Computed values

Task: estimate the r²SCAN result for Al4O11As2 [P-1, triclinic].
Answer: volume 10 Å³ per atom

Task: estimate the HSE result for the point defect V_S^0 in AlBa2SbS2 [Pnma, orthorhombic] (sulfur-rich environment).
Answer: formation energy 3.6 eV